r2SCAN+rVV10 run on monoclinic (P21/c) Hf0.5Zr0.5O2 with Al on 12.5% of the cation sites, Si on 6.25% of the cation sites and compensating vacancies on 3.12% of the O sites, stress-free, one quasi-random Hf13Zr13Al4Si2O62 cell finished: effective coordination number (ECN) of Al = 5.0, average bond distance of Al to its bonded neighbors = 1.884 Å, effective coordination number (ECN) of Hf = 6.2, average bond distance of Hf to its bonded neighbors = 2.104 Å, effective coordination number (ECN) of Zr = 6.3, average bond distance of Zr to its bonded neighbors = 2.121 Å
r2SCAN+rVV10 run on layered hexagonal Al0.75Sc0.25N doped with 12.5 cat% La, held flat, fully relaxed, single Al30Sc12La6N48 SQS finished: effective coordination number (ECN) of Al = 4.3, average bond distance of Al to its bonded neighbors = 1.974 Å, effective coordination number (ECN) of La = 4.8, average bond distance of La to its bonded neighbors = 2.382 Å, effective coordination number (ECN) of Sc = 4.7, average bond distance of Sc to its bonded neighbors = 2.133 Å
r2SCAN+rVV10 run on HfO2 with the monoclinic P21/c structure, Al acceptors on 6.25% of the cation sublattice, O-site vacancies (1.56%) providing charge compensation, polar-phase (111) in-plane lattice, ε∥ = +3%, this phase in its lowest-energy epitaxial orientation, single quasirandom Hf30Al2O63 supercell finished: effective coordination number (ECN) of Al = 5.0, average bond distance of Al to its bonded neighbors = 1.920 Å, effective coordination number (ECN) of Hf = 6.6, average bond distance of Hf to its bonded neighbors = 2.121 Å, effective coordination number (ECN) of O = 3.3, average bond distance of O to its bonded neighbors = 2.107 Å
r2SCAN+rVV10 run on h-BN-like Al0.75Sc0.25N with 6.25% Zr and 2.08% compensating vacancies on the cation sublattice, constrained to be planar, fully relaxed, single Al32Sc12Zr3N48 SQS finished: effective coordination number (ECN) of Al = 4.4, average bond distance of Al to its bonded neighbors = 1.965 Å, effective coordination number (ECN) of Sc = 4.8, average bond distance of Sc to its bonded neighbors = 2.109 Å, effective coordination number (ECN) of Zr = 4.8, average bond distance of Zr to its bonded neighbors = 2.101 Å
r2SCAN+rVV10 run on wurtzite AlN co-doped with Ca (16.7% of cation sites) and Si (16.7% of cation sites), fully relaxed, single Al32Ca8Si8N48 SQS finished: effective coordination number (ECN) of Al = 3.8, average bond distance of Al to its bonded neighbors = 1.893 Å, effective coordination number (ECN) of Ca = 4.0, average bond distance of Ca to its bonded neighbors = 2.254 Å, effective coordination number (ECN) of Si = 3.8, average bond distance of Si to its bonded neighbors = 1.772 Å
r2SCAN+rVV10 run on layered hexagonal AlN doped with 33.3 cat% Gd, held flat, lattice-matched in plane to wurtzite (0001), biaxially strained by 0%, one SQS supercell (Al32Gd16N48) finished: effective coordination number (ECN) of Al = 3.5, average bond distance of Al to its bonded neighbors = 1.854 Å, effective coordination number (ECN) of Gd = 4.1, average bond distance of Gd to its bonded neighbors = 2.227 Å, effective coordination number (ECN) of N = 2.8, average bond distance of N to its bonded neighbors = 1.885 Å
r2SCAN+rVV10 run on TiO2:Al,P (rutile, 1 Al_Ti + 1 P_Ti in 16 f.u.), lowest in energy of the arrangements tried, cell shape and volume relaxed, space group P1 (remark: not checked against measurements; the rutile cell can't hold a distortion that may lower it) finished: ECN of Al = 6, greatest distance of any Al atom from its ideal site = 0.04 Å, average length of the bonds to phosphorus = 1.554 Å, shortest bond distance involving phosphorus = 1.549 Å, ECN of P = 4, greatest distance of any P atom from its ideal site = 0.66 Å
r2SCAN+rVV10 run on rutile TiO2 with 2 Al for Ti and 2 Sb for Ti in 8 formula units, lowest arrangement found, stress-free, space group Cmmm (remark: not checked against measurements) finished: ECN of Al = 6, greatest distance of any Al atom from its ideal site = 0.00 Å, average length of the bonds to antimony = 1.979 Å, shortest bond distance involving antimony = 1.977 Å, ECN of Sb = 6, greatest distance of any Sb atom from its ideal site = 0.00 Å
r2SCAN+rVV10 run on w-Al0.67Sc0.33N:La with La at 8.33% of cation sites, (0001) film, -1% epitaxial strain, one Al28Sc16La4N48 SQS supercell finished: effective coordination number (ECN) of Al = 4.0, average bond distance of Al to its bonded neighbors = 1.911 Å, effective coordination number (ECN) of Sc = 4.0, average bond distance of Sc to its bonded neighbors = 2.087 Å, effective coordination number (ECN) of La = 4.0, average bond distance of La to its bonded neighbors = 2.330 Å
r2SCAN+rVV10 run on monoclinic (P21/c) ZrO2 with Al on 6.25% of the cation sites and compensating vacancies on 1.56% of the O sites, clamped to the polar phase's (111) plane at +3% biaxial strain, in its own lowest orientation, one quasi-random Zr30Al2O63 cell finished: effective coordination number (ECN) of Al = 4.8, average bond distance of Al to its bonded neighbors = 1.897 Å, effective coordination number (ECN) of Zr = 6.6, average bond distance of Zr to its bonded neighbors = 2.137 Å, effective coordination number (ECN) of O = 3.3, average bond distance of O to its bonded neighbors = 2.118 Å
r2SCAN+rVV10 run on sphalerite-structure AlN:(Zn,Ti) with 8.33 at.% Zn and 8.33 at.% Ti relative to all cations, fully relaxed, single Al40Zn4Ti4N48 SQS finished: effective coordination number (ECN) of Al = 4.0, average bond distance of Al to its bonded neighbors = 1.891 Å, effective coordination number (ECN) of Ti = 4.0, average bond distance of Ti to its bonded neighbors = 1.916 Å, effective coordination number (ECN) of Zn = 4.0, average bond distance of Zn to its bonded neighbors = 2.022 Å
r2SCAN+rVV10 run on layered hexagonal AlN alloyed with Mg and Zr (4.17% and 4.17% of the cation sublattice, respectively), flat layers imposed, fully relaxed, single Al44Mg2Zr2N48 SQS finished: effective coordination number (ECN) of Al = 4.6, average bond distance of Al to its bonded neighbors = 1.950 Å, effective coordination number (ECN) of Mg = 4.9, average bond distance of Mg to its bonded neighbors = 2.076 Å, effective coordination number (ECN) of Zr = 4.9, average bond distance of Zr to its bonded neighbors = 2.087 Å
r2SCAN+rVV10 run on rock salt-type Al0.67Sc0.33N:Y (2.08% of cations), fully relaxed, single Al31Sc16YN48 SQS finished: effective coordination number (ECN) of Al = 5.8, average bond distance of Al to its bonded neighbors = 2.072 Å, effective coordination number (ECN) of Sc = 5.9, average bond distance of Sc to its bonded neighbors = 2.167 Å, effective coordination number (ECN) of Y = 5.9, average bond distance of Y to its bonded neighbors = 2.233 Å
r2SCAN+rVV10 run on wurtzite AlN, (0001) film at -2% biaxial strain finished: effective coordination number (ECN) of Al = 4.0, average bond distance of Al to its bonded neighbors = 1.869 Å, effective coordination number (ECN) of N = 4.0, average bond distance of N to its bonded neighbors = 1.869 Å
r2SCAN+rVV10 run on rock salt AlN with Cr on 41.7% of the cation sites, stress-free, one quasi-random Al28Cr20N48 cell (remark: an electronic state is unsure) finished: effective coordination number (ECN) of Al = 6.0, average bond distance of Al to its bonded neighbors = 2.036 Å, effective coordination number (ECN) of Cr = 6.0, average bond distance of Cr to its bonded neighbors = 2.066 Å, effective coordination number (ECN) of N = 6.0, average bond distance of N to its bonded neighbors = 2.048 Å
r2SCAN+rVV10 run on layered hexagonal AlN alloyed with Ca and Si (8.33% and 8.33% of the cation sublattice, respectively), flat layers imposed, fully relaxed, single Al40Ca4Si4N48 SQS finished: effective coordination number (ECN) of Al = 4.5, average bond distance of Al to its bonded neighbors = 1.952 Å, effective coordination number (ECN) of Ca = 4.9, average bond distance of Ca to its bonded neighbors = 2.199 Å, effective coordination number (ECN) of Si = 4.8, average bond distance of Si to its bonded neighbors = 1.866 Å
r2SCAN+rVV10 run on zinc blende AlN with Mg on 4.17% of the cation sites and Hf on 4.17% of the cation sites, stress-free, one quasi-random Al44Mg2Hf2N48 cell finished: effective coordination number (ECN) of Al = 4.0, average bond distance of Al to its bonded neighbors = 1.894 Å, effective coordination number (ECN) of Hf = 4.0, average bond distance of Hf to its bonded neighbors = 2.026 Å, effective coordination number (ECN) of Mg = 3.9, average bond distance of Mg to its bonded neighbors = 2.034 Å
r2SCAN+rVV10 run on layered hexagonal (held flat) Al0.75Sc0.25N with Zn on 2.08% of the cation sites and Si on 2.08% of the cation sites, stress-free, one quasi-random Al34Sc12SiZnN48 cell finished: effective coordination number (ECN) of Al = 4.6, average bond distance of Al to its bonded neighbors = 1.968 Å, effective coordination number (ECN) of Sc = 4.9, average bond distance of Sc to its bonded neighbors = 2.103 Å, effective coordination number (ECN) of Zn = 4.3, average bond distance of Zn to its bonded neighbors = 2.052 Å
r2SCAN+rVV10 run on layered hexagonal (held flat) Al0.67Sc0.33N with Ga on 33.3% of the cation sites, stress-free, one quasi-random Sc16Al16Ga16N48 cell finished: effective coordination number (ECN) of Al = 4.4, average bond distance of Al to its bonded neighbors = 1.970 Å, effective coordination number (ECN) of Ga = 4.3, average bond distance of Ga to its bonded neighbors = 2.010 Å, effective coordination number (ECN) of Sc = 4.8, average bond distance of Sc to its bonded neighbors = 2.119 Å
r2SCAN+rVV10 run on layered hexagonal AlN doped with 41.7 cat% Sc, held flat, lattice-matched in plane to wurtzite (0001), biaxially strained by -2%, one SQS supercell (Al28Sc20N48) finished: effective coordination number (ECN) of Al = 3.3, average bond distance of Al to its bonded neighbors = 1.825 Å, effective coordination number (ECN) of Sc = 4.1, average bond distance of Sc to its bonded neighbors = 2.015 Å, effective coordination number (ECN) of N = 3.4, average bond distance of N to its bonded neighbors = 1.885 Å
r2SCAN+rVV10 run on monoclinic (P21/c) HfO2 with Al on 6.25% of the cation sites and Nb on 6.25% of the cation sites, clamped to the polar phase's (001) plane at 0% biaxial strain, in its own lowest orientation, one quasi-random Hf28Al2Nb2O64 cell finished: effective coordination number (ECN) of Al = 5.3, average bond distance of Al to its bonded neighbors = 1.947 Å, effective coordination number (ECN) of Hf = 6.7, average bond distance of Hf to its bonded neighbors = 2.123 Å, effective coordination number (ECN) of Nb = 6.5, average bond distance of Nb to its bonded neighbors = 2.040 Å
r2SCAN+rVV10 run on aluminum and tantalum co-doped tetragonal-phase Hf0.5Zr0.5O2 (P42/nmc), at 6.25% and 6.25% of cation sites, respectively, polar-phase (001) in-plane lattice, ε∥ = -2%, this phase in its lowest-energy epitaxial orientation, single quasirandom Hf14Zr14Al2Ta2O64 supercell (remark: the tetragonal cell is distorted, and is tetragonal only on average) finished: effective coordination number (ECN) of Al = 4.0, average bond distance of Al to its bonded neighbors = 1.795 Å, effective coordination number (ECN) of Hf = 6.5, average bond distance of Hf to its bonded neighbors = 2.118 Å, effective coordination number (ECN) of Zr = 6.1, average bond distance of Zr to its bonded neighbors = 2.117 Å
r2SCAN+rVV10 run on wurtzite Al0.75Sc0.25N doped with Zr (12.5% of cation sites), charge-compensated by cation vacancies (4.17% of cation sites), fully relaxed, single Al28Sc12Zr6N48 SQS finished: effective coordination number (ECN) of Al = 4.0, average bond distance of Al to its bonded neighbors = 1.906 Å, effective coordination number (ECN) of Zr = 4.4, average bond distance of Zr to its bonded neighbors = 2.105 Å, effective coordination number (ECN) of Sc = 4.1, average bond distance of Sc to its bonded neighbors = 2.097 Å
r2SCAN+rVV10 run on antipolar orthorhombic (Pbca) Hf0.5Zr0.5O2 with Al on 9.38% of the cation sites and P on 9.38% of the cation sites, stress-free, one quasi-random Hf13Zr13Al3P3O64 cell finished: effective coordination number (ECN) of Al = 4.7, average bond distance of Al to its bonded neighbors = 1.884 Å, effective coordination number (ECN) of Hf = 6.5, average bond distance of Hf to its bonded neighbors = 2.120 Å, effective coordination number (ECN) of Zr = 6.3, average bond distance of Zr to its bonded neighbors = 2.131 Å